r2SCAN gives TiV2 in Cmmm, no. 65 a density of states within about 0.2 eV of the Fermi level of 1.358 states/eV per atom.

r2SCAN gives Zr2CoSi2 in C2/m, no. 12 (uniaxial strain ε = -1% along [100]) a density of states within about 0.2 eV of the Fermi level of 0.661 states/eV per atom, an energy relative to the unstrained cell of 1.061 meV/atom and a uniaxial stress, positive in tension of -2.291 GPa.

r2SCAN+SOC predicts that NbCu3 in P4/nmm, no. 129 (with the lattice vectors of NbAu3) has a density of states within about 0.2 eV of the Fermi level of 0.690 states/eV per atom.

PBEsol predicts that V3S2Se3Te in Cm, no. 8 has a density of states within about 0.2 eV of the Fermi level of 0.476 states/eV per atom, a spin polarisation near the Fermi level of -44.90 % and a largest spin moment on one atom of 1.035 μB.

HSE12s+SOC gives SrCaAu2Ga2 in P-3m1 a density of states within about 0.2 eV of the Fermi level of 0.471 states/eV per atom.

PBEsol gives D022 TaNi3 in I4/mmm (-1.2% biaxial strain in the (100) plane) a density of states within about 0.2 eV of the Fermi level of 0.377 states/eV per atom, a mean Fermi velocity of 4.383 10⁵ m/s, an energy relative to the unstrained cell of 3.378 meV/atom and a mean in-plane stress, positive in tension of -3.851 GPa.

LDA gives Zr2ZnGe in P4/mmm, no. 123 a density of states within about 0.2 eV of the Fermi level of 0.861 states/eV per atom and a mean Fermi velocity of 3.584 10⁵ m/s.

OFR2 gives SrTiSb in I4/mmm, no. 139 ((110)-plane biaxial strain: -0.5%) a density of states within about 0.2 eV of the Fermi level of 1.030 states/eV per atom, an energy relative to the unstrained cell of 0.718 meV/atom and a mean in-plane stress, positive in tension of -0.574 GPa.